Simulation summary

Crystal, Symmetry, System, Functional, Atomic volume [A^3/atom]
monoclinic Ba2Sb2Te5, P2_1/c, spin polarization neglected, HSEsol, 35.3